Calculated properties

Task: estimate the r2SCAN meta-GGA result for an O atom (bonded to 1 In, 1 Ga and 1 Zn; 3.20 Å from the defect) at interstitial H (charge -1; as H on metal; nearest metals Ga at 1.6 Å, In at 2.7 Å, Ga at 2.7 Å, Ga at 2.9 Å and Zn at 2.9 Å) in low-density a-InGaZnO₄ (ρ = 5.24 g/cm³) (remark: such values missed their lab check; a learned potential made the glass; usually not the lowest form at this charge).
Answer: quadrupole coupling C_Q of ¹⁷O 5.58 MHz and field-gradient asymmetry η 0.46